| crystal | space group | functional | result |
|---|---|---|---|
| CS4Sc8Se3 | R-3m | r²SCAN | reflectance dip wavelength 540 nm; R at the reflectance dip 20 % |
| Sr4N2BrCl | R-3m | r²SCAN | in-plane electron effective mass m*ab 0.55 m₀; electron effective mass along c 0.57 m₀ |
| Am2Cl8Fr5IS4 | Immm | r²SCAN+rVV10 | minimum S–S interatomic distance 2.01 Å; Am–Cl nearest-neighbor distance 2.69 Å; Fr–Cl nearest-neighbor distance 3.53 Å; Fr–I nearest-neighbor distance 3.74 Å |
| CeN4SrTc | P21/m | HSE | largest absolute integrated magnetization in any Ce atomic sphere 0.92 μB |